Compound	Method	Remark	Result
cubic GeTe(111) with a cubic MgCu2(111) overlayer	r²SCAN+rVV10	this method failed a lab check: work of separation	work of separation W_sep 1.52 J m-2
ZrBi on Ge(001)	r²SCAN	-	interface energy 0.77 J m-2
film of NiSb on a-ZrO2	r²SCAN	a learned potential made the glass; this method failed a lab check: effective work function on HfO₂	Φ_m,eff 4.706 eV
a-Y0.7Ca0.3O1.35/GaN heterojunction	r²SCAN with hybrid band edges	a learned potential made the glass; this method failed a lab check: barrier for electrons	conduction band discontinuity (Y0.7Ca0.3O1.35 relative to GaN) 1.587 eV